First-principles data

At the optB86b-vdW level, rhombohedral Bi2 Ge1 S4 in R3̄m (remark: doubtful) shows a m_h* (harmonic average over directions) of 0.431 m₀. At the DFT-PBEsol level, Al6P2As3Sb in Pmm2 shows a m_h* (harmonic average over directions) of 0.294 m₀, a Hill shear modulus of 39.16 GPa, an E_VRH of 99.60 GPa, a highest Γ-point phonon frequency of the simulation cell of 427.2 1/cm, a Poisson's ratio from the Hill-averaged bulk and shear moduli of 0.272 and an empirical Vickers hardness estimate of 5.913 GPa.